First-principles data

[MACE-MPA-0 (machine-learned potential)] orthorhombic PtPd₈Sn₂ intermetallic (space group Immm, #71), (001) slab, 17.8 Å thick film: surface energy = 1.30 J/m²
[r²SCAN+SOC] monoclinic Pt₈PdAl₂ intermetallic (space group C2/m, #12): cell volume per atom = 14.9 Å³ per atom
[DFT (r2SCAN)] rhombohedral lithium calcium silver phosphide Li₂CaAg₂P₂ (101̄1) surface (space group R3̄m, #166), 7.3 Å thick film: EA = 2.89 eV
[PET-MAD-S 1.6 (machine-learned potential)] monoclinic Ba₂BrCl₃H₂ (space group Pm, #6): transverse acoustic velocity v_T in polycrystalline form = 1.316 km s⁻¹, θ_D from the mean sound velocity = 149.8 K
[DFT-PBEsol] Ti2IrCo2PtAl2 (space group P-4m2): DOS near E_F (about ±0.4 eV) = 0.603 states/eV per atom, spin polarisation in the vicinity of the Fermi level = 17.80 %, maximum local spin moment = 1.117 μB
[r²SCAN+rVV10] hexagonal tantalum molybdenum tin sulfide TaMo₂SnS₈ (space group P6̄m2, #187), neutral molybdenum monovacancy (V_Mo), simulation box of 36 atoms: mean outward NN displacement Δr around the defect = 0.080 angstrom, largest displacement magnitude among host-lattice atoms = 0.339 angstrom
[DFT-PBEsol] orthorhombic AlAsGaSb (space group Pmc2₁, #26): cell volume per atom = 25.8 Å³ per atom
[SevenNet-0+D3(BJ) (machine-learned potential)] Ba4Sn3GeO12 (space group P1): θ_D from the mean sound velocity = 275.4 K
[MACE-MPA-0 (machine-learned potential)] hexagonal Ti₃Ru₂Sn₃ intermetallic (space group P6̄2m, #189), (101̄0) slab, 18.8 Å thick film: surface energy = 1.62 J/m²
[hybrid DFT (HSE06)] β-CdO₄U (010) surface, 14.1 Å thick film: computed direct band gap = 3.843 eV
[hybrid DFT (HSE06)] NbRh intermetallic, (101)-cut slab, ~11 Å thick, outermost Nb replaced by V (remark: doubtful: the cells may differ in a second way, such as a distortion that only some of them made, so their differences needn't come from the stated change): E_vac − E_F = 4.15 eV
[PET-OMat-S (machine-learned potential)] orthorhombic Ta₅Al₃ intermetallic (space group Fmmm, #69), substitutional scandium impurity at the tantalum site (Sc_Ta) (14-fold site), site fraction 1/20: substitution energy E_sub = 0.42 eV
[HISS] ζ′-Au₅Sn (101̄0) surface, 8.8 Å thick film: DOS near E_F (about ±0.2 eV) = 0.228 states/eV per atom
[r²SCAN+rVV10] cubic nickel nitride Ni₈N (111) surface (space group Fm3̄m, #225), 8.2 Å thick film: magnetic moment per atom = 0.51 Bohr magnetons per atom
[DFT-PBEsol] trigonal MgYAl₄ intermetallic (space group P3̄m1, #164), (101̄0) slab, 14.3 Å thick film: surface energy = 1.13 J/m²
[DFT (r2SCAN)] hexagonal Mg₂NiAl₃ intermetallic (space group P6₃/mmc, #194): a-axis lattice constant = 5.242 angstrom, c-axis lattice parameter = 8.138 angstrom